MgSbF5 (P21/c) by r2SCAN + SOC -> SOC-induced valence-band spin splitting 0.00 meV, spin-splitting parameter α of the valence band 0.00 eV Å, SOC-induced conduction-band spin splitting 0.00 meV, SOC-induced spin-splitting parameter α (conduction band) 0.00 eV Å
SrPtCl6 (R-3m) by r2SCAN + SOC -> SOC-induced valence-band spin splitting 0.00 meV, spin-splitting parameter α of the valence band 0.00 eV Å, SOC-induced conduction-band spin splitting 0.00 meV, SOC-induced spin-splitting parameter α (conduction band) 0.00 eV Å
Cu₂HfBr₆ (R3̄, #148) by r2SCAN + SOC -> SOC-induced valence-band spin splitting 0.00 meV, spin-splitting parameter α of the valence band 0.00 eV Å, SOC-induced conduction-band spin splitting 0.00 meV, SOC-induced spin-splitting parameter α (conduction band) 0.00 eV Å
C₁₅H₁₂O₂ (P2₁, #4) by r2SCAN + SOC -> SOC-induced valence-band spin splitting 0.00 meV, SOC-induced conduction-band spin splitting 0.00 meV
CaAgP (P2₁/m, #11) by r2SCAN + SOC -> SOC-induced valence-band spin splitting 0.00 meV, spin-splitting parameter α of the valence band 0.00 eV Å, SOC-induced conduction-band spin splitting 0.00 meV, SOC-induced spin-splitting parameter α (conduction band) 0.00 eV Å
Ag₂HgBr₃Cl (Cm, #8) by r2SCAN + SOC -> SOC-induced valence-band spin splitting 36 meV, SOC-induced conduction-band spin splitting 0.00 meV, SOC-induced spin-splitting parameter α (conduction band) 0.06 eV Å
CsSn₃Br₇ (C2/m, #12) by r2SCAN + SOC -> SOC-induced valence-band spin splitting 0.00 meV, spin-splitting parameter α of the valence band 0.00 eV Å, SOC-induced conduction-band spin splitting 0.00 meV, SOC-induced spin-splitting parameter α (conduction band) 0.00 eV Å
(NH3OH)3PO4 (R3c) by r2SCAN + SOC -> SOC-induced valence-band spin splitting 0.00 meV, SOC-induced conduction-band spin splitting 0.00 meV
Cs₂BiPaO₆ (Fm3̄m, #225) by r2SCAN + SOC -> SOC-induced valence-band spin splitting 0.00 meV, spin-splitting parameter α of the valence band 0.00 eV Å, SOC-induced conduction-band spin splitting 0.00 meV, SOC-induced spin-splitting parameter α (conduction band) 0.00 eV Å
NaSrLaH6 (P3) by r2SCAN + SOC -> SOC-induced valence-band spin splitting 0.00 meV, SOC-induced conduction-band spin splitting 16 meV
CsLi7(P2O7)2 (P-1) by r2SCAN + SOC -> SOC-induced valence-band spin splitting 0.00 meV, spin-splitting parameter α of the valence band 0.00 eV Å, SOC-induced conduction-band spin splitting 0.00 meV, SOC-induced spin-splitting parameter α (conduction band) 0.00 eV Å
K₈Cr₄UO₁₈(NO₃)₂ (P1̄, #2) by r2SCAN + SOC -> SOC-induced valence-band spin splitting 0.00 meV, spin-splitting parameter α of the valence band 0.00 eV Å, SOC-induced conduction-band spin splitting 0.00 meV, SOC-induced spin-splitting parameter α (conduction band) 0.00 eV Å
Sr₂Cu₂HfSe₅ (C2/m, #12) by r2SCAN + SOC -> SOC-induced valence-band spin splitting 0.00 meV, spin-splitting parameter α of the valence band 0.00 eV Å, SOC-induced conduction-band spin splitting 0.00 meV, SOC-induced spin-splitting parameter α (conduction band) 0.00 eV Å
C₃H₁₀ClNO₃ (P2₁2₁2₁, #19) by r2SCAN + SOC -> SOC-induced valence-band spin splitting 8 meV, spin-splitting parameter α of the valence band 0.09 eV Å, SOC-induced conduction-band spin splitting 0.00 meV
K2PtTeS (Imm2) by r2SCAN + SOC -> SOC-induced valence-band spin splitting 30 meV, spin-splitting parameter α of the valence band 0.12 eV Å, SOC-induced conduction-band spin splitting 150 meV
HP2-silicon(IV) sulfide by r2SCAN + SOC -> SOC-induced valence-band spin splitting 0.00 meV, spin-splitting parameter α of the valence band 0.00 eV Å, SOC-induced conduction-band spin splitting 0.00 meV, SOC-induced spin-splitting parameter α (conduction band) 0.00 eV Å
C₈H₁₀FNO₄ (C2, #5) by r2SCAN + SOC -> SOC-induced valence-band spin splitting 0.00 meV, SOC-induced conduction-band spin splitting 0.00 meV
Ba₂InGaSe₅ (Cmc2₁, #36) by r2SCAN + SOC -> SOC-induced valence-band spin splitting 0.00 meV, spin-splitting parameter α of the valence band 0.12 eV Å, SOC-induced conduction-band spin splitting 0.00 meV, SOC-induced spin-splitting parameter α (conduction band) 0.18 eV Å
LiCe₂N₃ (Immm, #71) by r2SCAN + SOC -> SOC-induced valence-band spin splitting 0.00 meV, spin-splitting parameter α of the valence band 0.00 eV Å, SOC-induced conduction-band spin splitting 0.00 meV, SOC-induced spin-splitting parameter α (conduction band) 0.00 eV Å
C5H9NO2PbS (P21) by r2SCAN + SOC -> SOC-induced valence-band spin splitting 9 meV, SOC-induced conduction-band spin splitting 120 meV
Tl₂SiSeS₂ (P1̄, #2) by r2SCAN + SOC -> SOC-induced valence-band spin splitting 0.00 meV, spin-splitting parameter α of the valence band 0.00 eV Å, SOC-induced conduction-band spin splitting 0.00 meV, SOC-induced spin-splitting parameter α (conduction band) 0.00 eV Å
Cs2TlSb (P21/m) by r2SCAN + SOC -> SOC-induced valence-band spin splitting 0.00 meV, spin-splitting parameter α of the valence band 0.00 eV Å, SOC-induced conduction-band spin splitting 0.00 meV, SOC-induced spin-splitting parameter α (conduction band) 0.00 eV Å
Li₂CuNbS₄ (Pmn2₁, #31) by r2SCAN + SOC -> SOC-induced valence-band spin splitting 50 meV, SOC-induced conduction-band spin splitting 2 meV
Cs₂NaAsBr₆ (Fm3̄m, #225) by r2SCAN + SOC -> SOC-induced valence-band spin splitting 0.00 meV, spin-splitting parameter α of the valence band 0.00 eV Å, SOC-induced conduction-band spin splitting 0.00 meV, SOC-induced spin-splitting parameter α (conduction band) 0.00 eV Å
Bi₂O₂(SO₃) (P1, #1) by r2SCAN + SOC -> SOC-induced valence-band spin splitting 8 meV, spin-splitting parameter α of the valence band 0.26 eV Å, SOC-induced conduction-band spin splitting 510 meV
Ba2Ca2OSe2F2 (I4/mmm) by r2SCAN + SOC -> SOC-induced valence-band spin splitting 0.00 meV, spin-splitting parameter α of the valence band 0.00 eV Å, SOC-induced conduction-band spin splitting 0.00 meV, SOC-induced spin-splitting parameter α (conduction band) 0.00 eV Å
RbTl2HCl4 (Fmm2) by r2SCAN + SOC -> SOC-induced valence-band spin splitting 0.00 meV, SOC-induced conduction-band spin splitting 8 meV, SOC-induced spin-splitting parameter α (conduction band) 0.10 eV Å
SrCdF₄ (I4₁/a, #88) by r2SCAN + SOC -> SOC-induced valence-band spin splitting 0.00 meV, spin-splitting parameter α of the valence band 0.00 eV Å, SOC-induced conduction-band spin splitting 0.00 meV, SOC-induced spin-splitting parameter α (conduction band) 0.00 eV Å
Ca₃CdSe₄ (P4/mmm, #123) by r2SCAN + SOC -> SOC-induced valence-band spin splitting 0.00 meV, spin-splitting parameter α of the valence band 0.00 eV Å, SOC-induced conduction-band spin splitting 0.00 meV, SOC-induced spin-splitting parameter α (conduction band) 0.00 eV Å
C₁₆H₈Cl₂Cu₂N₄O₂ (P1̄, #2) by r2SCAN + SOC -> SOC-induced valence-band spin splitting 0.00 meV, spin-splitting parameter α of the valence band 0.00 eV Å, SOC-induced conduction-band spin splitting 0.00 meV, SOC-induced spin-splitting parameter α (conduction band) 0.00 eV Å
Na2NiH6 (Fm-3m) by r2SCAN + SOC -> SOC-induced valence-band spin splitting 0.00 meV, spin-splitting parameter α of the valence band 0.00 eV Å, SOC-induced conduction-band spin splitting 0.00 meV, SOC-induced spin-splitting parameter α (conduction band) 0.00 eV Å
C₇H₄ONBr (P2₁, #4) by r2SCAN + SOC -> SOC-induced valence-band spin splitting 5 meV, SOC-induced conduction-band spin splitting 0.00 meV